First-principles data

[r2SCAN+rVV10] NaYZn2Te4 (P-3m1), (01-12) surface: ionization potential = 5.10 eV
[r2SCAN+rVV10] (100)-oriented Sn2HgMgP4 surface (I-42m, No. 121): ionization potential = 4.65 eV